First-principles data

hydroxylated α-Al2O3 (0001) facet with bridge-bonded OH at a surface concentration of 15.3/nm², O atom (in a molecule with no bond to the surface; bonded to H and C; donating an H bond to O) of intact adsorbed acetic acid, 0.73 nm⁻² coverage by PBEsol ΔSCF on r2SCAN+rVV10 geometries → core-level O 1s binding energy (from the vacuum level of the adsorbate-free surface, calibrated to one measured line) 537.56 eV, core-level O 1s binding-energy shift (relative to the substrate's own line) 3.22 eV